DFT results

An ordered monolayer of the sulfonic acid C18H38O3S (R-SO3H → RSO3* + ½ H2, R = octadecyl) on bare Cu(100) (4.51 molecules per nm², 2 per cell) was studied in rev-vdW-DF2 (remark: this kind of calculation missed its lab check), where its monolayer thickness (from the uncoated surface's top atom to the molecules', not counting H) equals 21.8 Å.
An ordered monolayer of the thiol C12H23F3S (R-SH → RS* + ½ H2, R = 12,12,12-trifluorododecyl) on clean W(110) single-crystal surface (1-molecule cell, 4.72 molecules/nm²) was studied in rev-vdW-DF2 (remark: this kind of calculation missed its lab check), where its monolayer thickness (from the uncoated surface's top atom to the molecules', not counting H) equals 16.0 Å.